crystal & case & method & remark & m_Co, magnetic moment of the Co solute [Bohr magnetons] \\
\hline
cobalt at the Σ3 (111) coherent twin boundary with a [1-10] tilt axis in fcc copper & substituting for Cu, 1.51 solute atoms per nm² & DFT (PBEsol) & the solute's site lies off the boundary plane & 1.18 \\